Simulation summary

Interstitial ruthenium in diamond cubic Si (charge state 0, S = 1, approximately T_d symmetry) was studied in r²SCAN on HSE06 geometries, where its sum of Ru atomic spin populations equals 0.98 electrons and its sum of Si atomic spin populations equals 1.02 electrons.